monoclinic Sr3In11 (space group C2/m), Ge-for-In substitution (10-fold site), 1 in every 22 substituted / PET-OMat-S (machine-learned potential) / substitutional energy 0.3 eV
triclinic Pb4Sn2S3Se3 (space group P1), Ge-for-Pb substitution (site 4 of 4), 1 in every 8 substituted / mBEEF (remark: doubtful: it includes the strain energy of another functional's geometry) / substitutional energy 1.0 eV
Ru2Al3 (space group I4/mmm), W substituting for Ru, 1 in 10 / HSE06 / substitutional energy 2.8 eV
vysotskite (PdS) (space group P4_2/m), Cd-for-Pd substitution (site 2 of 3), 1 in every 16 substituted / vdW-DF3-opt1 (remark: doubtful: it includes the strain energy of another functional's geometry) / substitutional energy 0.2 eV
ScRhNiSi3 (space group C2/m), Ga substituting for Si (3-fold site), 1 in 24 / vdW-DF-cx (remark: doubtful: it includes the strain energy of another functional's geometry) / substitutional energy 0.3 eV
tetragonal RhCo8S8 (space group I4/mmm), Fe-for-Co substitution, 1 in every 16 substituted / r2SCAN / substitutional energy 0.4 eV
La5Pb3S (space group P63/mcm), Sb substituting for Pb, 1 in 12 / r2SCAN / substitutional energy -1.0 eV
monoclinic La4Au3Ag (space group Pm), Ba-for-La substitution (site 4 of 4), 1 in every 16 substituted / r2SCAN / substitutional energy 0.5 eV
rock-salt ScSe (space group Fm-3m), Bi substituting for Sc, 1 in 16 / PBEsol / substitutional energy 5.2 eV
Pt6CuSb (space group P4/mmm), Co substituting for Pt (next to 4 Cu and 8 Pt), 1 in 24 / SevenNet-l3i5 (machine-learned potential) / substitutional energy 0.2 eV
tetragonal CuHg2GaTe4 (space group I-42m), Pb-for-Cu substitution, 1 in every 4 substituted / MS0 (remark: doubtful: it includes the strain energy of another functional's geometry) / substitutional energy 1.1 eV
Hf5Si4 (space group P41212), Ti substituting for Hf (6-fold site), 1 in 20 / optPBE-vdW (remark: doubtful: it includes the strain energy of another functional's geometry) / substitutional energy -0.2 eV
AgHg2GaTe4 (space group I-42m), Sb substituting for Te, 1 in 16 / HSE06 (remark: doubtful: it includes the strain energy of another functional's geometry) / substitutional energy 1.4 eV
4H-Ge, Ru substitutional (site 2 of 2), 1 in every 32 substituted / HSE06 / substitutional energy 1.4 eV
monoclinic TlTe (space group C2/c), In-for-Tl substitution, 1 in every 16 substituted / vdW-DF2 (remark: doubtful: it includes the strain energy of another functional's geometry) / substitutional energy 0.2 eV
trigonal Hf2ZrNbS8 (space group P3m1), Br-for-S substitution (site 1 of 8), 1 in every 32 substituted / MACE-MPA-0 (machine-learned potential) (remark: doubtful: it includes the strain energy of another functional's geometry) / substitutional energy 0.1 eV
trigonal Hf3GeCN (space group P-3m1), As-for-Ge substitution, 1 in every 6 substituted / HSE06 (remark: doubtful: it includes the strain energy of another functional's geometry) / substitutional energy -0.2 eV
GaBAs2 (space group P3m1), Cd substituting for Ga, 1 in 9 / r2SCAN+D4 (remark: doubtful: it includes the strain energy of another functional's geometry) / substitutional energy 1.2 eV
NiAs-type TiSe (space group P63/mmc), Cr substituting for Ti, 1 in 18 / HSE06 (remark: doubtful: it includes the strain energy of another functional's geometry) / substitutional energy -1.8 eV
tetragonal CuAl3P2Se2 (space group P-4m2), Sn-for-P substitution, 1 in every 8 substituted / r2SCAN+D3(BJ) / substitutional energy 3.0 eV
Pb3O4 (space group P42/mbc), Pd substituting for Pb (6-fold site), 1 in 12 / HSE06 (remark: doubtful: two programs disagree under PBEsol) / substitutional energy 1.6 eV
orthorhombic Mg2YPd (space group Cmcm), Cu-for-Pd substitution, 1 in every 6 substituted / AM05 (remark: doubtful: it includes the strain energy of another functional's geometry) / substitutional energy 1.4 eV
rhombohedral Sc6AlN7 (space group R-3), C-for-N substitution (next to 6 Sc), 1 in every 14 substituted / r2SCAN+D3(BJ) / substitutional energy 4.3 eV
cubic InTe (space group Fm-3m), Pt-for-In substitution, 1 in every 16 substituted / r2SCAN+SOC (remark: doubtful: it includes the strain energy of another functional's geometry) / substitutional energy 0.7 eV
orthorhombic SrCu2O3 (space group Cmmm), Li-for-Cu substitution, 1 in every 12 substituted / r2SCAN+SOC (remark: doubtful: it includes the strain energy of another functional's geometry) / substitutional energy -2.0 eV
trigonal Ba2Ag (space group P31m), Cd-for-Ag substitution (site 1 of 2), 1 in every 9 substituted / PBEsol / substitutional energy -0.1 eV
InAl5As6 (space group C2), Mg substituting for In, 1 in 4 / r2SCAN+SOC (remark: doubtful: it includes the strain energy of another functional's geometry) / substitutional energy 0.3 eV
Ca5Sn2Sb (space group Fmmm), Zn substituting for Sn, 1 in 8 / LDA (remark: doubtful: it includes the strain energy of another functional's geometry) / substitutional energy 1.6 eV
orthorhombic CaAg2In5 (space group Immm), Cu-for-Ag substitution, 1 in every 6 substituted / r2SCAN / substitutional energy 0.1 eV
cubic AgAl7 (space group Fm-3m), Li-for-Ag substitution, 1 in every 4 substituted / PET-OMat-S (machine-learned potential) / substitutional energy -0.3 eV
rhombohedral InGa3N2As2 (space group R3m), P-for-N substitution (next to 3 Ga and 1 In), 1 in every 8 substituted / LDA (remark: doubtful: it includes the strain energy of another functional's geometry) / substitutional energy -0.4 eV
orthorhombic YCuO3 (space group Pbcm), S-for-O substitution (next to 2 Cu), 1 in every 24 substituted / r2SCAN / substitutional energy 2.3 eV